Calculated properties

When a surface O atom (bonded to H and Si, and to Hf of the adsorbate; level with the adsorbate-free surface's top heavy atom) beside the adsorbed product of the step O-Hf(NEtMe)3* + H2Se → O-Hf(NEtMe)2(SeH)* + HNEtMe (earlier: Hf(NEtMe)4 binds at O-H and loses NEtMe as HNEtMe) on α-cristobalite SiO2(101) with 4.9 single silanols per nm² (coverage 0.61 per nm²) is calculated with r²SCAN ΔSCF on r²SCAN+rVV10 geometries (remark: its lab check passed, but had no case like this; the product may have lower forms), the BE(O 1s) relative to E_vac of the surface prior to adsorption (single-line experimental calibration) is 538.92 eV, the O 1s BE shift from the substrate signal is 0.95 eV, the initial-state part of BE(O 1s) − BE(substrate O 1s) is 0.87 eV and the ΔBE_final(O 1s) vs. substrate peak is 0.08 eV.
When an O atom (bonded to 1 In, 1 Ga and 1 Zn; 3.22 Å from the defect) at an O vacancy holding one H (charge +1; as H on metal; the missing O was bonded to 2 In and 1 Zn; nearest metals Zn at 1.9 Å, In at 2.1 Å, In at 2.3 Å, Ga at 3.2 Å and Ga at 3.3 Å) in amorphous InGaZnO4 cooled from the melt at 270 K/ps is calculated with LAK on r²SCAN geometries (remark: such values missed their lab check; a learned potential made the glass), the ¹⁷O C_Q is 5.03 MHz.
We ran transition-state theory on rev-vdW-DF2//r²SCAN+rVV10 on the reaction [C7H5O]* + HfCl4 → Cl* + [C7H5O]HfCl3* at a full inhibitor layer of benzaldehyde (bound by benzaldehyde → C7H5O* + ½ H2; 2.5 per nm²) on clean ruthenium (0001) surface (surface cell area 1.57 nm², p = 10 Pa) (remark: not checked against measurements; an unconfirmed saddle; the product can fall back, so it assumes a further step that takes 1 s; with estimated vibrations) and found that its base-10 logarithm of the per-site net rate in s⁻¹ at 150 °C, assuming no competing reactions is -2.5, its base-10 logarithm of the per-site net rate in s⁻¹ at 250 °C, assuming no competing reactions is -4.1 and its base-10 logarithm of the per-site net rate in s⁻¹ at 350 °C, assuming no competing reactions is -5.5.
When Pd_6 on clean monoclinic HfO2(-111) (most favorable adsorption geometry found, cluster unreacted with the surface) is calculated with GGA-PBEsol (remark: the same calculation in r2SCAN+rVV10 missed its lab check; rests on an intact structure that is metastable against reacting with the surface), the energy gain per atom on clustering of isolated adatoms (positive if clustering is favorable) is 0.78 eV, the E_(N−1) + E_1 − E_N (adsorbed clusters and isolated adatom) is 0.86 eV, the E_form per atom (vs. bulk metal) is 1.36 eV, the E_bind per atom, free-atom reference (positive = stable) is 3.09 eV, the energy to split into supported clusters of 4 and 2 atoms is 1.81 eV and the energy to split into supported clusters of 3 and 3 atoms is 2.38 eV.